Calculated properties

HfZr3Se8 in P-3m1, sheet, 2 layers by PBE+D3(BJ) => ionization potential (IP) 5.48 eV